Simulation summary

Li2ZnSnS4 in Pc | r2SCAN (remark: signs depend on the cell's orientation) | piezoelectric tensor component e31 -0.02 C/m2 | piezoelectric tensor component e32 0.02 C/m2 | piezoelectric tensor component e33 0.00 C/m2 | piezoelectric tensor component e35 0.12 C/m2